{"formula": "an isolated pair of neutral Ar and Sc atoms", "case": "lowest electronic state found, relative to the separate atoms", "xc": "scalar-relativistic Hartree-Fock", "remark": "not checked against measurements", "pair potential V(r) at r = 1.8 Å [eV]": 6.518, "pair potential V(r) at r = 2 Å [eV]": 3.370, "pair potential V(r) at r = 2.2 Å [eV]": 1.871, "pair potential V(r) at r = 2.4 Å [eV]": 1.158, "pair potential V(r) at r = 2.6 Å [eV]": 0.781, "pair potential V(r) at r = 2.8 Å [eV]": 0.559}
{"formula": "N2O/Ru(0001) with 1.3 preadsorbed C6H5C2H5 per nm²", "case": "1.59 nm² cell, PhEt: ethylbenzene", "xc": "rev-vdW-DF2", "remark": "this method missed its lab check on clean surfaces", "adsorbate binding energy (negative = attractive) [eV]": -1.45}
{"formula": "bare germanium (001) wafer surface, 2×1 reconstructed", "case": "reaction Si2H6(g) → Si2H5* + H* (dissociative adsorption; Si2H5 goes to the Ge atom and H to the Ga atom) at the two atoms of one dimer (bare Ge and bare Ga), 2.56 nm² cell", "xc": "transition-state theory on rev-vdW-DF2//r2SCAN+rVV10", "remark": "r2SCAN+rVV10 missed its lab check on barriers", "log10 of the number of barrier crossings per second per free site from the gas at 1 Torr, 300 °C": -0.8, "log10 of the number of barrier crossings per second per free site from the gas at 1 Torr, 400 °C": -0.4, "log10 of the number of barrier crossings per second per free site from the gas at 1 Torr, 500 °C": 0.0, "log10 k_ads→TS (k in s⁻¹) at 300 °C": 6.1, "log10 k_ads→TS (k in s⁻¹) at 400 °C": 7.0, "log10 k_ads→TS (k in s⁻¹) at 500 °C": 7.7}
{"formula": "HfSi2 (hafnium disilicide)", "sg": "Cmcm", "case": "jump of one matrix hafnium atom into an adjacent vacant hafnium site, 3.66 Å jump with fractional vector -1, 0, 0", "xc": "r2SCAN", "remark": "not checked against measurements; another atom leaves its site on the way", "saddle-point energy relative to the initial state [eV]": 5.51}
{"formula": "gaseous GeH2(vinyl)", "case": "name: dihydrido(vinyl)germanium", "xc": "ωB97X-D3(BJ)", "zero-point energy correction [eV]": 1.541, "lowest harmonic frequency [cm-1]": 173, "highest vibrational frequency in the harmonic approximation [cm-1]": 3224}
{"formula": "otherwise H-terminated Si(001)-2×1", "case": "band of the bend of GeH bonded to Ge and two Si (the higher in wavenumber of 2 such; one mode per cell) at the reacting site after the step H2O(g) → OH* + H* (at the two atoms of one dimer (bare Ge and bare Ge)), 2.4 nm² cell", "xc": "PBEsol", "remark": "not checked against measurements; the product may have lower forms; rough, from few k-points", "absolute IR intensity A per cell (E ∥ surface, both directions summed) [km/mol]": 400}
{"formula": "coincidence interface of Al3Sc(111) with N-terminated wurtzite AlN(000-1)", "case": "matched at 4:13 surface cells, rotated by 13.9°, AlN strained by 3.2% and 3.2%", "xc": "PBEsol", "remark": "not checked against measurements; an idealized interface; a lower structure may exist; its electronic or magnetic state is unsure", "cleavage energy within the Al3Sc, with the interfacial Al3Sc layer remaining attached [J/m^2]": 2.13}
{"formula": "La-doped wurtzite Al0.75Sc0.25N with La on 8.33% of cation sites", "case": "(0001) film at +1% biaxial strain, one quasi-random Al32Sc12La4N48 cell, lowest unconstrained path found for polarization reversal in 48 formula units", "xc": "HSE06 on r2SCAN+rVV10 geometries", "remark": "not checked against measurements", "ferroelectric switching barrier [meV per formula unit]": 52.8}
{"formula": "amorphous InGaZnO4 with a surface OH density of 6.9 nm⁻²", "case": "C atom (in C4H10Al; bonded to 2 H, C and Al; C-C 1.54 Å, C-Al 2.01 Å) of reacted AlEt3 (split into C4H10Al (on O) and C2H5 (on Ga)), coverage 0.86 per nm²", "xc": "HSE06 ΔSCF on r2SCAN+rVV10 geometries", "remark": "not checked against measurements; one small patch, and a learned potential made the glass; the surface is metastable, as it has a lower form; other products may be lower", "C 1s CLS (ref. C bonded to 2 H, C and Al in AlEt3 gas) [eV]": -0.92}
{"formula": "HfZrO4 (HZO)", "sg": "Pc", "case": "defect pair of a Zr vacancy defect and W replacing Hf, an ordered alloy, in its lowest form at each charge", "xc": "HSE06", "remark": "an unsure charge correction; not checked against measurements", "Ω_rel for q = -4 with E_F at the valence-band maximum [Å3]": 7.9, "relaxation volume at charge -4, Fermi level at the bottom of the conduction band [Å3]": 0.9}
{"formula": "NbAl3", "sg": "I4/mmm", "case": "O migration by the interstitial mechanism, in the fastest direction, within the (001) plane", "xc": "RPBE + harmonic transition-state theory on rescaled r2SCAN geometries and vibrations", "remark": "not checked against measurements", "log10 of the diffusion coefficient in m²/s at 100 °C": -13.4, "log10 of the diffusion coefficient in m²/s at 400 °C": -10.3, "log10 of the diffusion coefficient in m²/s at 800 °C": -8.8, "activation energy for diffusion from the Arrhenius slope at 400 °C [eV]": 0.52, "log₁₀ of the diffusivity prefactor in m²/s at 400 °C": -6.4}
{"formula": "the gas-phase reaction Si(tBu)(OMe)3 → SiH(OMe)3 + Me2C=CH2", "xc": "ωB97M(2)//PBE0-D3(BJ)", "remark": "not checked against measurements", "single-step enthalpy barrier at 298 K [kJ mol⁻¹]": 345.4}